DFT results

TaNb2 [Cmmm]; r2SCAN; 5d orbital population per Ta atom (occupied states) 3.9; mean energy of the filled tantalum 5d states measured from the Fermi level -1.66 eV; 4d orbital population per Nb atom (occupied states) 4.3; mean energy of the filled niobium 4d states measured from the Fermi level -1.67 eV
HfCo3P2 [C2/m]; r2SCAN; 5d orbital population per Hf atom (occupied states) 3.2; mean energy of the filled hafnium 5d states measured from the Fermi level -3.62 eV; 3d orbital population per Co atom (occupied states) 7.9; mean energy of the filled cobalt 3d states measured from the Fermi level -2.32 eV; 3p orbital population per P atom (occupied states) 3.7; mean energy of the filled phosphorus 3p states measured from the Fermi level -5.72 eV
C17H17NO5 [P-1]; r2SCAN+rVV10; 2p orbital population per N atom (occupied states) 3.2; N 2p-band center vs. VBM (occupied states) -5.95 eV
K2Ac2Zr3O10 [I4/mmm]; r2SCAN; 4d orbital population per Zr atom (occupied states) 1.8; Zr 4d-band center vs. VBM (occupied states) -2.63 eV; 2p orbital population per O atom (occupied states) 4.9; O 2p-band center vs. VBM (occupied states) -1.62 eV
YPO4 [Cmcm]; r2SCAN; 4d orbital population per Y atom (occupied states) 1.1; Y 4d-band center vs. VBM (occupied states) -3.36 eV; 3p orbital population per P atom (occupied states) 1.0; P 3p-band center vs. VBM (occupied states) -5.08 eV; 2p orbital population per O atom (occupied states) 5.0; O 2p-band center vs. VBM (occupied states) -2.74 eV
MgSnGeCl6 [P4_2nm]; r2SCAN+rVV10; 3p orbital population per Cl atom (occupied states) 5.5; Cl 3p-band center vs. VBM (occupied states) -2.97 eV
Zr4InBi2 [I-42d]; r2SCAN; 6s orbital population per Bi atom (occupied states) 1.6; mean energy of the filled bismuth 6s states measured from the Fermi level -11.68 eV; 6p orbital population per Bi atom (occupied states) 3.5; mean energy of the filled bismuth 6p states measured from the Fermi level -3.38 eV
C14H18Br2N2S2 [P-1]; r2SCAN+rVV10; 2p orbital population per C atom (occupied states) 2.9; C 2p-band center vs. VBM (occupied states) -4.97 eV; 1s orbital population per H atom (occupied states) 0.7; H 1s-band center vs. VBM (occupied states) -4.99 eV; 2p orbital population per N atom (occupied states) 3.5; N 2p-band center vs. VBM (occupied states) -3.89 eV
LuNiAl2 [Cmcm]; r2SCAN; 3p orbital population per Al atom (occupied states) 2.3; mean energy of the filled aluminum 3p states measured from the Fermi level -3.05 eV
rock salt GaN [Fm-3m]; r2SCAN; 4s orbital population per Ga atom (occupied states) 0.6; Ga 4s-band center vs. VBM (occupied states) -6.76 eV; 4p orbital population per Ga atom (occupied states) 0.8; Ga 4p-band center vs. VBM (occupied states) -3.99 eV; 2p orbital population per N atom (occupied states) 4.2; N 2p-band center vs. VBM (occupied states) -3.02 eV
Rb2Cu3CrF12 [C2/m]; r2SCAN+U; 2p orbital population per F atom (occupied states) 5.7; F 2p-band center vs. VBM (occupied states) -3.04 eV
Sc2Ni3Pd3 [Pmmm]; r2SCAN; 3d orbital population per Sc atom (occupied states) 1.9; mean energy of the filled scandium 3d states measured from the Fermi level -2.57 eV; 3d orbital population per Ni atom (occupied states) 8.9; mean energy of the filled nickel 3d states measured from the Fermi level -1.50 eV; 4d orbital population per Pd atom (occupied states) 9.3; mean energy of the filled palladium 4d states measured from the Fermi level -3.38 eV
Sr3Pd3In8 [C2/m]; r2SCAN; 4d orbital population per Pd atom (occupied states) 9.4; mean energy of the filled palladium 4d states measured from the Fermi level -3.04 eV; 5s orbital population per In atom (occupied states) 1.2; mean energy of the filled indium 5s states measured from the Fermi level -5.57 eV; 5p orbital population per In atom (occupied states) 2.2; mean energy of the filled indium 5p states measured from the Fermi level -2.64 eV
Pb6LaO7Br [Cmcm]; r2SCAN+rVV10; 4f orbital population per La atom (occupied states) 0.2; La 4f-band center vs. VBM (occupied states) -1.78 eV; 2p orbital population per O atom (occupied states) 4.9; O 2p-band center vs. VBM (occupied states) -2.30 eV; 4p orbital population per Br atom (occupied states) 5.5; Br 4p-band center vs. VBM (occupied states) -1.85 eV
Na3Mn4F12 [Im-3]; r2SCAN+U; 3d orbital population per Mn atom (occupied states) 5.0; mean energy of the filled manganese 3d states measured from the Fermi level -2.94 eV; 2p orbital population per F atom (occupied states) 5.7; mean energy of the filled fluorine 2p states measured from the Fermi level -4.92 eV
Fe2Pt5Ge [Pbam]; r2SCAN; 3d orbital population per Fe atom (occupied states) 6.4; mean energy of the filled iron 3d states measured from the Fermi level -3.82 eV; 5d orbital population per Pt atom (occupied states) 9.0; mean energy of the filled platinum 5d states measured from the Fermi level -4.01 eV; 4s orbital population per Ge atom (occupied states) 1.4; mean energy of the filled germanium 4s states measured from the Fermi level -10.37 eV